In3O4I (space group #123) / MACE-MPA-0 (machine-learned potential) / formation energy: -1.27 eV atom⁻¹
LiHg2BSe4 (space group #82), (001) plane strained biaxially by +3%, remaining dimensions unchanged / PBEsol / softest optical mode frequency at q = 0 (negative if unstable): 29.50 cm-1
NiPtBr6 (space group R-3) / HSE06 (remark: not the ground state) / Voigt–Reuss–Hill shear modulus: 19.99 GPa / VRH Young's modulus: 50.15 GPa / single-crystal elastic constant C11: 52.57 GPa / single-crystal elastic constant C12: 14.26 GPa / single-crystal elastic constant C13: 27.63 GPa / single-crystal elastic constant C33: 73.34 GPa
TeSe2 (space group C2/m), +1% uniaxial strain along [001] / rVV10 / softest optical mode frequency at q = 0 (negative if unstable): -73.13 cm-1
CrAu3 (space group Pm-3m) / r2SCAN / cell volume per atom: 17.1 Å³ per atom
SrCaCoAl (space group Cm) / PBEsol+DMFT / long-time d-shell moment in the paramagnet (maximum over sites): 0.185 μ_B / largest instantaneous d-shell magnetic moment: 1.333 μ_B / quasiparticle mass enhancement 1/Z: 1.210
YAl2Ge2 (space group #164) / PBEsol / computed bandgap: 0.00 eV
Ni3CuAl2 (space group #156) / PBEsol / single-crystal elastic constant C13: 99.90 GPa / single-crystal elastic constant C33: 290.0 GPa / single-crystal elastic constant C44: 51.79 GPa / largest atomic spin magnetic moment: 0.213 μ_B / Poisson's ratio (Hill): 0.335 / speed of sound (longitudinal, polycrystalline): 5.788 km s⁻¹
Mg2HgZnSe4 (space group R3m) / r2SCAN / cell volume per atom: 26.2 Å³ per atom
BaPb2O3 (space group #15) / BEEF-vdW / hole effective mass (harmonic mean over directions): 0.762 m₀
SnGeSe4 (space group #12), +0.75% (100) biaxial strain / optB88-vdW / softest optical mode frequency at q = 0 (negative if unstable): 57.53 cm-1
Mg2CdZn3O6 (space group #156), +0.8% (10-10) biaxial strain / r2SCAN / unit cell dimension c: 15.17 Å / mass density: 6.147 g/cm^3 / mean nearest-neighbour (NN) spacing: 2.134 Å / shortest Zn nearest-neighbour distance: 2.118 Å / d_max from Zn to its first coordination shell: 2.174 Å / out-of-plane strain normal to (10-10): -0.647 %
Ta2O5 (space group #65), +1% (001) biaxial strain / r2SCAN (remark: without LO-TO splitting) / ω_max(Γ): 816 cm-1
Ti2RuZn (space group P4/mmm), +2% uniaxial strain along [001], other dimensions held / HSE06 (remark: without LO-TO splitting) / ω_max(Γ): 307 cm-1
SrCaCl4 (space group #123), 1:1 superlattice / PBEsol / cell volume per atom: 25.8 Å³ per atom
Nb5VMo2 (space group #5), [100] axis strained uniaxially by -4.5% / LDA / DOS near EF (about ±0.2 eV): 0.965 states/eV per atom
InGa3PSb3 (space group #156), [0001] axis strained uniaxially by +2% / PET-OMat-S (machine-learned potential) / cell volume per atom: 29.6 Å³ per atom
Zn2SeTe (space group #156) / PBEsol / conduction-band effective mass: 0.09 m₀
Pd5Pt (space group #65) / HSE06 / formation energy: -0.02 eV atom⁻¹
Lu2CCl2 (space group R-3m) / N12-SX / computed bandgap: 1.41 eV
AgCuCdGeSeS3 (space group #1) / r²SCAN+rVV10 / computed bandgap: 0.57 eV
La2Sc2Si2N (space group #139) / r2SCAN / mass density: 4.737 g/cm^3 / mean nearest-neighbour (NN) spacing: 2.544 Å / a-axis lattice constant: 4.386 Å / unit cell dimension c: 15.96 Å / mean bond length between the Si site and its 9 nearest neighbours: 3.095 Å
Si7Ge (space group #121) / PBEsol / Voigt–Reuss–Hill shear modulus: 60.63 GPa / VRH Young's modulus: 148.8 GPa / single-crystal elastic constant C11: 152.1 GPa / single-crystal elastic constant C12: 60.04 GPa / single-crystal elastic constant C13: 60.07 GPa
BaCa4Bi2O2 (space group #25) / HISS+SOC / B0: 50 GPa